Simulation summary

compound	space group	method	remark	γ_surf [J/m²]
orthorhombic Ca2CdAs2(130) slab	Cmc21	r2SCAN+rVV10	-	0.85
tetragonal KInSe2(110) slab	I4/mcm	r2SCAN+rVV10	may be polar	0.99
orthorhombic Ca2HgAs2(021) slab	Cmc21	r2SCAN+rVV10	perhaps lowered by a distortion	0.87
orthorhombic Zr2CuGe4(113) slab	Amm2	r²SCAN	-	0.58